Calculations on Nb2MoCo intermetallic (space group P4/mmm) (+3.6% uniaxial strain along [001], other dimensions held) with SevenNet-l3i5 (machine-learned potential) yield a lowest q = 0 optical phonon frequency ν_opt (minus sign if imaginary) of -59.79 cm^-1.
Calculations on InAl4SbAs4 (space group R3m) (-1% biaxial strain in the (11-20) plane) with DFT-r2SCAN yield a lowest q = 0 optical phonon frequency ν_opt (minus sign if imaginary) of 39.28 cm^-1.
With DFT-r2SCAN, we obtain for Rb2HgGeSe4 (space group I-42m) (-1.5% biaxial strain in the (100) plane) a lowest q = 0 optical phonon frequency ν_opt (minus sign if imaginary) of 32.26 cm^-1, an average ε∞ of 5.329 and a directionally averaged long-wavelength refractive index of 2.308.
Calculations on InSbSe3 (space group Cmc21) (-1.5% uniaxial strain along [100]) with rVV10 yield a lowest q = 0 optical phonon frequency ν_opt (minus sign if imaginary) of 24.66 cm^-1.
With DFT-r2SCAN, we obtain for CoCu5 intermetallic (space group P4/mmm) a lowest q = 0 optical phonon frequency ν_opt (minus sign if imaginary) of 89.31 cm^-1.
With MACE-MPA-0 (machine-learned potential), we obtain for MnRh2Al3 intermetallic (space group P4/mmm) (+3% biaxial strain in the (110) plane) a lowest q = 0 optical phonon frequency ν_opt (minus sign if imaginary) of 80.59 cm^-1.
With DFT-PBEsol, we obtain for FrCs2I3Cl6 (space group C2/m) a lowest q = 0 optical phonon frequency ν_opt (minus sign if imaginary) of 31.40 cm^-1, an average ε∞ of 3.563 and a directionally averaged long-wavelength refractive index of 1.888.
With MACE-MPA-0+D3(BJ) (machine-learned potential), we obtain for cadmium tin telluride (Cd4SnTe5) (space group Imm2) (remark: doubtful: it relaxed to a cell whose proportions differ from the given one's by over 8%) a lowest q = 0 optical phonon frequency ν_opt (minus sign if imaginary) of 12.94 cm^-1.
With DFT-PBEsol, we obtain for lead telluride (PbTe2) (space group I4/mcm) (+2.25% shear strain between [110] and [001]) a lowest q = 0 optical phonon frequency ν_opt (minus sign if imaginary) of -30.23 cm^-1.
Calculations on Pd4Cu3 intermetallic (space group R3) with DFT-PBEsol yield a lowest q = 0 optical phonon frequency ν_opt (minus sign if imaginary) of 111.9 cm^-1.
With MACE-MPA-0 (machine-learned potential), we obtain for stannite-type Cu2GeHgS4 (-2.25% uniaxial strain along [110], other dimensions held) a lowest q = 0 optical phonon frequency ν_opt (minus sign if imaginary) of 38.15 cm^-1.
With DFT-PBEsol, we obtain for Sc2Pd2ZnAu intermetallic (space group Amm2) a lowest q = 0 optical phonon frequency ν_opt (minus sign if imaginary) of 27.39 cm^-1.
With DFT-HSE06, we obtain for Ta2IrCo3 intermetallic (space group R-3m) (remark: doubtful: the cells may be in different spin or electronic states, so their differences needn't come from the stated change) a lowest q = 0 optical phonon frequency ν_opt (minus sign if imaginary) of -106.9 cm^-1.
Calculations on Al3CuLiNiY3 (space group P-6) with DFT-PBEsol yield a lowest q = 0 optical phonon frequency ν_opt (minus sign if imaginary) of 110.2 cm^-1, a ρph(300 K) in the ab plane of 64.07 uOhm cm, a phonon-limited resistivity along the c axis at 300 K of 42.74 uOhm cm, a total EPC strength λ of 0.417 and an electron mean free path at 300 K of 3.395 nm.
With DFT-PBEsol, we obtain for strontium calcium nitride (SrCa2N2) (space group P-3m1) a lowest q = 0 optical phonon frequency ν_opt (minus sign if imaginary) of 81.31 cm^-1, an average ε∞ of 6.156 and a directionally averaged long-wavelength refractive index of 2.481.
With DFT-r2SCAN, we obtain for β-P2W (-1% biaxial strain in the (100) plane) a lowest q = 0 optical phonon frequency ν_opt (minus sign if imaginary) of 166.4 cm^-1.